Calculated properties

a Pca2_1 Hf0.5Zr0.5O2 (101) slab in vacuum (8 cation layers) (spontaneous polarization along c, Hf and Zr on alternating atomic planes, 2:1 Cl-for-O exchange, 1 O replaced per 37 Å² of each surface) was studied in r²SCAN on r²SCAN+rVV10 geometries (remark: not checked against measurements; includes the effect of the field from its faces' net charge; the bare film is only metastable; it may have no barrier to the lower form; only metastable), where its ΔE_rxn per O exchanged for 2 Cl (clean-slab reference, HCl consumed, H2O formed, negative if favored) equals -2.655 eV.